First-principles data

| compound | symmetry | system | functional | lowest zone-centre optic mode frequency (negative when imaginary) [cm-1] |
|---|---|---|---|---|
| cubic Al2PdLi | No. 225 | - | MACE-MPA-0 (machine-learned potential) | 184.8 |
| hexagonal Sb3NTe3 | No. 189 | - | DFT-PBE | -74.84 |
| half-Heusler PtTiGe | No. 216 | +0.5% (111) biaxial strain | DFT-PBE | 188.9 |
| monoclinic Bi2Al2Au | No. 15 | - | MACE-MPA-0 (machine-learned potential) | 28.68 |
| rhombohedral ZnSiN2 (zinc silicon nitride) | No. 160 | +2.4% (0001) biaxial strain | PET-OMat-S+D3(BJ) (machine-learned potential) | 156.9 |
| beta-NiAl | - | +1.5% (111) biaxial strain | PET-MAD-S 1.6 (machine-learned potential) | 280.6 |
| wurtzite gallium nitride | No. 186 | [1-100] axis strained uniaxially by -2% | DFT-PBEsol | 134.2 |
| rhombohedral NaLaS2 (sodium lanthanum sulfide) | No. 166 | - | DFT-PBEsol | 112.9 |
| YPtBi | F-43m | - | PET-MAD-S 1.6+D3(BJ) (machine-learned potential) | 114.9 |
| orthorhombic Sc2YN3 | No. 71 | - | DFT-PBEsol | 148.0 |
| CaHgC2O6 | R-3 | - | DFT-PBEsol | 69.59 |
| beta-silicon nitride | - | under 15 GPa | DFT (r2SCAN) | 174.0 |
| trigonal Nb2CN | No. 164 | +1% (0001) biaxial strain | PET-OMat-S (machine-learned potential) | 162.6 |
| Ag3Sn | Pm-3m | - | optB88-vdW | 87.01 |
| cubic boron arsenide | - | -2.4% (001) biaxial strain | LAK | 726.6 |
| tetragonal HfZrPb2O6 | No. 123 | - | SevenNet-l3i5 (machine-learned potential) | -153.0 |